First-principles data

[DD-r2SCANH with spin-orbit coupling] NaCl-type BaO: energy by which the lowest direct gap exceeds the band gap with the DD-r2SCANH functional = 0.00 eV
[DD-r2SCANH with spin-orbit coupling] Na2Bi4O7 (space group C2/c): energy by which the lowest direct gap exceeds the band gap with the DD-r2SCANH functional = 0.13 eV
[DD-r2SCANH with spin-orbit coupling] BaAs2O6 (space group P-31m): energy by which the lowest direct gap exceeds the band gap with the DD-r2SCANH functional = 0.28 eV
[DD-r2SCANH with spin-orbit coupling] monoclinic Li2In2SiS6 (space group Cc, No. 9): energy by which the lowest direct gap exceeds the band gap with the DD-r2SCANH functional = 0.00 eV
[DD-r2SCANH with spin-orbit coupling] Na2Sn4O9 (space group P-3c1): energy by which the lowest direct gap exceeds the band gap with the DD-r2SCANH functional = 0.02 eV
[DD-r2SCANH with spin-orbit coupling] orthorhombic MgSnAsP (space group I2_12_12_1, No. 24): energy by which the lowest direct gap exceeds the band gap with the DD-r2SCANH functional = 0.00 eV
[DD-r2SCANH] NdZnAsO (space group P4/nmm) (remark: 4f levels left out): energy by which the lowest direct gap exceeds the band gap with the DD-r2SCANH functional = 0.00 eV
[DD-r2SCANH with spin-orbit coupling] pyrite-type GeN2: energy by which the lowest direct gap exceeds the band gap with the DD-r2SCANH functional = 0.52 eV